DFT results

We ran DFT-r2SCAN on Sr2RhRuO6 in C2/m and found that its calculated band gap is 0.49 eV.
We ran DFT-r2SCAN on skutterudite cobalt triarsenide and found that its average partial charge on cobalt by Bader partitioning is 0.13 e and its average partial charge on arsenic by Bader partitioning is -0.04 e.
When Ta3V8Mo in P3m1 is calculated with DFT-r2SCAN, the worst-axis resistivity scaling figure of merit ρ_0 × λ is 39.9 ×10⁻¹⁶ Ω m².
We ran DFT-r2SCAN on Ce2CmN3 in Immm and found that its average partial charge on cerium by Bader partitioning is 1.79 e, its ⟨q_Bader⟩(Cm) is 1.69 e and its average partial charge on nitrogen by Bader partitioning is -1.76 e.